| formula | system | theory | remark | peak absorption cross section at the oxygen K edge (1st peak out of 3) [Mb] | O K-edge XAS peak cross-section (peak 2 of 3) [Mb] | O K-edge XANES peak cross-section (peak 3 of 3) [Mb] |
|---|---|---|---|---|---|---|
| amorphous In-Ga-O with In:Ga = 1:1 | O atom (neighbours Ga at 1.86 Å (which has 4 O), In at 2.11 Å (5 O), In at 2.17 Å (5 O)), defect-free, quenched sample 2, 1 eV broadening, energy scale calibrated to ZnO's measured peak | r2SCAN with half a core hole | not checked against measurements; a learned potential made the glass | 0.93 | 1.02 | 0.44 |
| amorphous phase of InGaZnO4 (270 K/ps quench) | O atom (neighbours Ga at 1.80 Å (which has 4 O), Ga at 1.86 Å (4 O), In at 2.38 Å (6 O)), defect-free, quenched sample 1, 1 eV broadening, energy scale calibrated to ZnO's measured peak | r2SCAN with a full core hole | not checked against measurements; a learned potential made the glass | 1.53 | 0.64 | 0.42 |